DFT results

At the r2SCAN on HSE06 geometries level, the Y$_{Al}$-N$_{i}$ complex in 2H-AlN (charge 0, spin 1/2, about Cs symmetry, nucleus: Al with 4 N at 1.90 to 1.92 Å, 2.96 Å from the atom with the most spin) (remark: the isotropic part lacks core polarization) shows a ²⁷Al isotropic hyperfine coupling constant of -2.23 MHz and a ²⁷Al anisotropic hyperfine constant b (A∥ = a + 2b) of 0.44 MHz.